First-principles data

InAsS (space group P2_1/m, #11) by PET-OMat-S (machine-learned potential) (remark: without LO-TO splitting) → highest zone-center phonon 261 cm⁻¹
Ag4Au2TaNbS8 (space group P-4m2, #115) by PBEsol → hole mass (harmonic mean over directions) 0.620 m_e, shear modulus (Hill average) 16.27 GPa, Young's modulus (Hill average) 41.91 GPa, elastic constant C11 48.29 GPa, elastic constant C12 29.37 GPa, elastic constant C13 14.64 GPa
Sr2Ag2PAs (space group P-6m2, #187), pressurized to 3 GPa by HSE06 → change in volume -5.004 %
EuLaPd2Sb2 (space group P-3m1) by HSE06 → theoretical band gap 0.00 eV
ordered ZrTe0.75Se0.25 (space group I4mm, #107) by SOGGA11 (remark: doubtful: it relaxed to a cell whose proportions differ from the given one's by over 8%) → volume 23.2 Å³ per atom
ScAl3O6 (space group P-6m2) by SevenNet-l3i5 (machine-learned potential) → bulk modulus 201 GPa
ordered Mg0.5Zn0.5S (space group P3m1, #156) by PET-OMat-S (machine-learned potential) → mean lattice thermal conductivity at 300 K 14.11 W/(m K), lattice thermal conductivity across the c axis at 300 K 14.85 W/(m K), lattice thermal conductivity along the c axis at 300 K 12.61 W/(m K), mean lattice thermal conductivity at 300 K with a single isotope of each element 14.65 W/(m K)
PtGe (space group P2_13, #198) by r2SCAN → lowest optical phonon at the zone centre (negative if imaginary) 34.71 cm⁻¹
NbMoRuNi (space group P-1, #2) by HSE06 → density of states within about 0.4 eV of the Fermi level 0.592 states/eV per atom
InAl3Ga2N6 (space group Cm, #8), (001) plane strained biaxially by -1.5% by r2SCAN → longest distance from In to its first shell of neighbours 2.166 Å, strain normal to the (001) plane 0.808 %
Co5Pd (space group P-3m1, #164), pressurized to 10 GPa by PBEsol+SOC → magnetic moment 1.42 μB per atom
orthorhombic perovskite YInO3, (001) plane strained biaxially by +3% by DSH+SOC → theoretical smallest direct gap 5.112 eV
CaMn2P2 (space group P-3m1, #164) by PBEsol → lattice constant a 3.726 Å, lattice constant c 6.686 Å, density 4.376 g/cm³, mean distance to the nearest neighbour 2.355 Å
Sc3Ir3Co3Al2In (space group Imm2, #44) by PET-OMat-S (machine-learned potential) → shear modulus (Hill average) 75.49 GPa, Young's modulus (Hill average) 196.2 GPa, highest zone-centre vibration of the computed cell 317.0 cm⁻¹, energy of mixing from ScIrCoAl and ScIrCoIn in the F-43m structure 3.155 meV/atom, Poisson's ratio (Hill average) 0.299, longitudinal speed of sound in a polycrystal 5.196 km/s
Ca2AlAsO6 (space group Fm-3m, #225) by LDA → hole mass (harmonic mean over directions) 0.891 m_e
Li5PS (space group P4/mmm) by PBEsol → lowest optical phonon at the zone centre (negative if imaginary) 166.7 cm⁻¹, mean electronic relative permittivity 5.823, long-wavelength refractive index (mean over directions) 2.413, birefringence (extraordinary less ordinary index) -0.012
In2AlGaSe4 (space group C2, #5) by PBEsol → volume 24.9 Å³ per atom
BaZn2GaGe (space group I-4m2, #119) by LDA+SOC → theoretical band gap 0.00 eV
In2Ga2SSe3 (space group Pm, #6), (001) plane strained biaxially by -3% by r2SCAN+D4 → energy relative to the unstrained cell 16.22 meV/atom, mean in-plane stress, positive in tension -3.445 GPa
Ta4NiIr7 (space group C2/m, #12) by r2SCAN+rVV10+SOC → density of states within about 0.4 eV of the Fermi level 0.528 states/eV per atom
TiPt2Se5Te (space group Cm, #8), pressurized to 1.5 GPa by BEEF-vdW → volume 23.6 Å³ per atom
Sr2IrZn (space group Amm2, #38) by PET-MAD-S 1.6 (machine-learned potential) → volume 27.9 Å³ per atom
Pt4BP (space group P4/mmm) by LDA → density of states within about 0.2 eV of the Fermi level 0.272 states/eV per atom
1T-VTe2 (space group P-3m1), -4.5% biaxial strain in the (0001) plane by HSE12s → largest spin moment on one atom 1.952 μB
KNaSrSn (space group F-43m, #216) by PBEsol → electron effective mass 0.24 electron masses
BaMgO2 (space group P4/nmm, #129) by rigid-ion Morse (force field) (remark: without LO-TO splitting) → highest zone-center phonon 614 cm⁻¹
YBS3 (space group C2/m, #12), (001) plane strained biaxially by +2.25% by PBEsol → volume 17.9 Å³ per atom
BaNiS3 (space group P6_3/mmc, #194) by r2SCAN → volume 21.8 Å³ per atom
Cu2SnTe3 (space group Imm2, #44), (010) plane strained biaxially by +2% by r2SCAN → longest distance from Cu to its first shell of neighbours 2.606 Å, strain normal to the (010) plane -1.340 %
Sc3SbBi2 (space group P-3m1, #164) by LDA → bulk modulus 72 GPa
RbAcS2 (space group P6_3/mmc, #194) by r2SCAN → lowest optical phonon at the zone centre (negative if imaginary) 29.29 cm⁻¹, mean electronic relative permittivity 4.037, long-wavelength refractive index (mean over directions) 2.009, birefringence (extraordinary less ordinary index) -0.188
AlB2P3 (space group P3m1, #156), pressurized to 8 GPa by PET-OMAD-S (machine-learned potential) → volume 13.3 Å³ per atom